| crystal | space group | functional | mean atomic volume [Å3/atom] |
|---|---|---|---|
| triclinic Li6LaAs3 | P1, No. 1 | r²SCAN | 18.0 |
| monoclinic Ba2SiSb6 | P2_1/m, No. 11 | r²SCAN | 34.6 |
| Zn3InGaN4 | P1 | r²SCAN | 13.2 |
| monoclinic CoTi3Se6S2 | C2/m, No. 12 | r²SCAN+rVV10 | 20.4 |
| monoclinic KNiO2 | C2/m, No. 12 | r²SCANh | 17.1 |
| hexagonal Co2Ru5 | P-6, No. 174 | r²SCAN | 12.7 |
| monoclinic Gd3Nb4O3 | Pm, No. 6 | r²SCAN | 17.9 |
| orthorhombic Tc4As3 | Pnma, No. 62 | r²SCAN | 14.6 |
| monoclinic InZr2SiN5 | P2/c, No. 13 | r²SCAN | 12.4 |
| hexagonal CsVF3 | P6_3/mmc, No. 194 | r²SCAN | 18.1 |
| W3C2 | Amm2 | r²SCAN | 11.6 |
| trigonal MnAl2Te4 | P-3m1, No. 164 | r²SCAN+rVV10 | 30.4 |
| monoclinic ScMoO2 | C2/c, No. 15 | r²SCAN+U | 14.0 |
| tetragonal LuFeC | P4_2/mmc, No. 131 | r²SCAN | 14.6 |
| orthorhombic Mn5FeAl3B6 | Amm2, No. 38 | r²SCAN | 9.4 |
| orthorhombic NbRuIn2Sn3 | Pmm2, No. 25 | r²SCAN | 25.5 |
| monoclinic LaNbSe4 | P2, No. 3 | r²SCAN+rVV10 | 24.1 |
| YSi2N3 | Cmcm | r²SCAN | 12.4 |
| orthorhombic Ca2MoO4 | Pbam, No. 55 | r²SCAN | 12.7 |
| orthorhombic Fe5GeSi4 | P2_12_12_1, No. 19 | r²SCAN | 11.3 |
| orthorhombic RbKAgO(NO3) | Pca2_1, No. 29 | r²SCAN | 17.9 |
| hexagonal GdB2 | P6/mmm, No. 191 | r²SCAN | 12.4 |
| orthorhombic Ag5BiSeS3 | Cmc2_1, No. 36 | r²SCAN+rVV10 | 21.3 |
| tetragonal TaRh6Sb | P4/mmm, No. 123 | r²SCAN | 14.8 |
| orthorhombic Li2CuVO4 | Pna2_1, No. 33 | r²SCAN+U | 10.8 |
| Ni3Pd5Te | Amm2 | r²SCAN | 15.2 |
| ScGe3N5 | Pnma | r²SCAN | 12.6 |
| Ga4Si | I-4 | r²SCAN | 18.9 |
| Ca3Zn2O5 | Pmn21 | r²SCAN | 13.1 |
| triclinic MgGe(OH)6 | P-1, No. 2 | HSE06+D3 | 7.2 |
| tetragonal Ni4Pd5Cu | P4/mmm, No. 123 | r²SCAN | 12.9 |
| orthorhombic Y3Rh2Ge | Pnma, No. 62 | r²SCAN | 22.4 |